First-principles data

[r2SCAN meta-GGA] orthorhombic Y4Co3Ni in Pmm2: calculated band gap = 0.00 eV
[r2SCAN+rVV10] orthorhombic La2SbTe in Pmmn: 5d orbital population per La atom (occupied states) = 2.1, 4f orbital population per La atom (occupied states) = 0.2, DOS-weighted average of E − EF over occupied La 4f states = -2.03 eV, 5s orbital population per Sb atom (occupied states) = 1.5, DOS-weighted average of E − EF over occupied Sb 5s states = -9.27 eV, 5p orbital population per Sb atom (occupied states) = 3.7